| crystal | system | functional | remark | initial-state contribution to the Zn 1s binding energy shift from the average over Zn atoms in the defect-free film [eV] | ΔE_B(Zn 1s, initial state) with respect to the same site in the defect-free cell [eV] |
|---|---|---|---|---|---|
| amorphous phase of In-Ga-Zn-O with 2:1:2 cation stoichiometry | Zn atom (bonded to 3 O; to 4 O without the defect; 1.46 Å from the defect) at an O vacancy (charge 0; the missing O was bonded to 1 In and 3 Zn; nearest metals Zn at 1.5 Å, In at 1.9 Å, Zn at 2.3 Å, Zn at 2.5 Å and Zn at 3.7 Å) | r2SCAN | not checked against measurements; a learned potential made the glass; with the core hole its sign may differ | 0.84 | 0.87 |
| amorphous In-Ga-Zn oxide (In:Ga:Zn = 1:1:2) | Zn atom (bonded to 4 O; 2.92 Å from the defect) at interstitial H (charge -1; as a hydroxyl; nearest metals Zn at 2.4 Å, Zn at 2.5 Å, Zn at 2.5 Å, Ga at 2.5 Å and Zn at 2.9 Å) | r2SCAN | not checked against measurements; a learned potential made the glass; it may ionize in a larger cell; metals trap two of the electrons, and in HSE06 such forms are almost never as stable as charge +1; without the cell's charged background, about 0.2 eV higher per unit of positive charge; with the core hole its sign may differ | 0.26 | 0.22 |
| a-In-Zn-O (cation ratio In:Zn = 1:2) | Zn atom (bonded to 4 O; 3.83 Å from the defect) at interstitial H (charge -1; as a hydroxyl; nearest metals Zn at 2.4 Å, Zn at 2.5 Å, Zn at 2.5 Å, Zn at 2.5 Å and In at 3.1 Å) | r2SCAN | not checked against measurements; a learned potential made the glass; it may ionize in a larger cell; metals trap two of the electrons, and in HSE06 such forms are almost never as stable as charge +1; includes a lasting rearrangement of the glass; without the cell's charged background, about 0.2 eV higher per unit of positive charge; with the core hole its sign may differ | 0.55 | 0.40 |
| a-In-Zn-O (cation ratio In:Zn = 1:3) | Zn atom (bonded to 4 O; 3.37 Å from the defect) at interstitial H (charge -1; as H on metal; nearest metals Zn at 1.6 Å, Zn at 2.4 Å, Zn at 2.4 Å, Zn at 2.7 Å and Zn at 3.2 Å) | r2SCAN | not checked against measurements; a learned potential made the glass; usually not the lowest form at this charge; includes a lasting rearrangement of the glass; without the cell's charged background, about 0.2 eV higher per unit of positive charge; with the core hole its sign may differ | 0.18 | 0.11 |
| a-In-Zn-O (cation ratio In:Zn = 1:1) | Zn atom (bonded to 4 O; 3.80 Å from the defect) at interstitial H (charge -1; as a hydroxyl; nearest metals Zn at 2.5 Å, Zn at 2.6 Å, Zn at 2.7 Å, In at 2.9 Å and Zn at 3.2 Å) | r2SCAN | not checked against measurements; a learned potential made the glass; it may ionize in a larger cell; metals trap two of the electrons, and in HSE06 such forms are almost never as stable as charge +1; without the cell's charged background, about 0.2 eV higher per unit of positive charge; with the core hole its sign may differ | 0.36 | 0.01 |
| amorphous Ga-Zn oxide (Ga:Zn = 1:5) | Zn atom (bonded to 4 O; 3.25 Å from the defect) at an O vacancy holding one H (charge -1; as H on metal; the missing O was bonded to 4 Zn; nearest metals Zn at 1.9 Å, Zn at 2.0 Å, Zn at 2.1 Å, Zn at 2.2 Å and Zn at 3.4 Å) | r2SCAN | not checked against measurements; a learned potential made the glass; it may ionize in a larger cell; metals trap two of the electrons, and in HSE06 such forms are almost never as stable as charge +1; without the cell's charged background, about 0.2 eV higher per unit of positive charge; with the core hole its sign may differ | -0.40 | -0.04 |
| amorphous In-Zn oxide (In:Zn = 1:5) | Zn atom (bonded to 4 O; 2.92 Å from the defect) at interstitial H (charge -1; as H on metal; nearest metals In at 1.8 Å, Zn at 2.7 Å, In at 2.8 Å, Zn at 2.9 Å and Zn at 2.9 Å) | r2SCAN | not checked against measurements; a learned potential made the glass; usually not the lowest form at this charge; includes a lasting rearrangement of the glass; without the cell's charged background, about 0.2 eV higher per unit of positive charge; with the core hole its sign may differ | 0.26 | 0.00 |
| low-density amorphous InGaZnO4 (4.75 g/cm³) | Zn atom (bonded to 4 O; 3.71 Å from the defect) at an O vacancy with one H 4.1 Å away (charge +1; as H on metal; the missing O was bonded to 2 Ga and 1 Zn; the metals nearest to the vacant site are Zn at 2.0 Å, Ga at 2.5 Å, Ga at 3.3 Å, In at 3.6 Å and In at 3.7 Å) | r2SCAN | not checked against measurements; a learned potential made the glass; includes a lasting rearrangement of the glass; without the cell's charged background, about 0.2 eV higher per unit of positive charge; with the core hole its sign may differ | 0.25 | -0.17 |